First-principles data

Compound & Symmetry & System & Theory & Remark & Formation energy with Fermi level in mid gap [eV] \\
\hline
tetragonal ordered Mg0.8Cd0.2S & #119 & interstitial sulfur (S_{i}), in the growth environment that most promotes this defect & r²SCAN with HSE06 band edges & - & 1.56 \\
monoclinic CsLiCN2 & #13 & magnesium dopant on a lithium site (MgLi), in the growth environment that most promotes this defect & r²SCAN with HSE06 band edges & - & 0.04 \\
monoclinic Fr2ZrW3O12 & #5 & interstitial oxygen (O_{i}), in the growth environment that most promotes this defect & r²SCAN with HSE06 band edges & - & 2.37 \\
Ba2CaUO6 & C2/m & La on Ca's site, in the growth that favours it most & r²SCAN with HSE06 band edges & further charges may be stable & -0.65 \\